First-principles data

ZnO/Mg0.1875Cd0.0625Zn0.75O on ZnO(10−10) by HSE06 + spin-orbit coupling -> ΔEc (Mg0.1875Cd0.0625Zn0.75O relative to ZnO) 0.0959 eV, calculated energy gap of ZnO 2.47 eV, calculated energy gap of Mg0.1875Cd0.0625Zn0.75O 2.72 eV